| Crystal | Symmetry | Method | Remark | E_form [eV/atom] |
|---|---|---|---|---|
| cubic WV | #221 | RPA@PBEsol | doubtful: it includes the strain energy of another functional's geometry | -0.04 |
| cubic TiNiCoAl | #216 | RPA@PBEsol | doubtful: it includes the strain energy of another functional's geometry | -0.55 |
| orthorhombic V3WSi2 | #42 | r²SCAN+SOC | - | -0.40 |
| tetragonal Cs2SF4Cl2 | #87 | mBEEF | - | -1.88 |
| rhombohedral MgSnAsSb | #160 | PBEsol+D3(BJ) | doubtful: it includes the strain energy of another functional's geometry | -0.13 |
| rhombohedral As2S2Se | #160 | MACE-MPA-0+D3(BJ) (machine-learned potential) | - | -0.18 |
| monoclinic Bi2STeSe | #10 | LDA | - | -0.33 |
| monoclinic TaNb2Se6H3 | #8 | LDA | - | -0.87 |
| monoclinic ordered Sn0.25Si0.375Ge0.375 | #6 | r²SCAN+rVV10 | doubtful: it includes the strain energy of another functional's geometry | 0.12 |
| trigonal ZrSnC2 | #156 | PBEsol | - | 0.30 |
| rhombohedral In2Ga3As3Bi2 | #160 | PBEsol | - | -0.07 |
| cubic RbNa2Bi | #225 | r2SCAN | - | -0.50 |
| hexagonal ordered Ta2Ge0.5Si0.5N | #187 | N12 | - | -0.64 |
| Pt2IrZn | Cmmm | PET-OMat-S (machine-learned potential) | - | -0.25 |
| trigonal CdZn2Se2Te | #156 | r2SCAN | - | -0.66 |
| Ba3SrTa2S9 | P-3m1 | r²SCAN+D3(BJ)-ATM | - | -1.88 |
| monoclinic Cd2AgInS4 | #8 | PBEsol | - | -0.50 |
| hexagonal BaNiZn | #187 | HSE06 | doubtful: it includes the strain energy of another functional's geometry | -0.07 |
| orthorhombic ZrIBr2 | #40 | r²SCAN+rVV10 | doubtful: it includes the strain energy of another functional's geometry | -1.68 |
| rhombohedral In2Al5As4Sb3 | #160 | r2SCAN | - | -0.38 |
| monoclinic ordered CdSnP1.5Sb0.5 | #5 | r2SCAN | - | -0.13 |
| triclinic Ga4AlAs4N | #1 | HSE06 | doubtful: it includes the strain energy of another functional's geometry | -0.45 |
| MnP2 | P6/mmm | RPA@PBEsol | not the ground state; doubtful: it includes the strain energy of another functional's geometry | 0.39 |
| rhombohedral Ga3Al2N4Sb | #160 | HSE06 | - | -0.70 |